According to r²SCAN ΔSCF, a Zn atom (with a share of the trapped electrons; neighbours O at 2.08, 2.15, 2.22 and 2.23 Å; nearest metal In at 2.56 Å; 4.61 Å from the defect) at interstitial H (charge -1; as a hydroxyl; nearest metals Ga at 2.3 Å, In at 2.4 Å, Ga at 2.4 Å, Ga at 2.6 Å and In at 3.0 Å) in amorphous InGaZnO₄ (a-InGaZnO₄) (remark: not checked against measurements; a learned potential made the glass; metals trap two of the electrons, and in HSE06 such forms are almost never as stable as charge +1; includes a lasting rearrangement of the glass; without the cell's charged background, about 0.2 eV higher per unit of positive charge) has a core-level Zn 2p binding-energy shift (relative to its element's mean in the defect-free film) of 0.09 eV.